Computed values

Calculations on Hf at the Zn position in ordered ZnSe<sub>0.25</sub>S<sub>0.75</sub> (space group P-43m) (an ordered alloy) with r2SCAN meta-GGA yield a Bader charge on Hf for defect charge state q = +2 of 2.17 e, a Bader charge on Hf for defect charge state q = +1 of 1.86 e and a Bader charge on Hf for defect charge state q = 0 of 1.95 e.